crystal	space group	method	result
Bi8Al2CrSi9O36	Pm	DFT-HSE06	calculated E_g 2.8 eV
MoIrPt2	C2/m	DFT-r2SCAN	net spin moment 0.0 μB per atom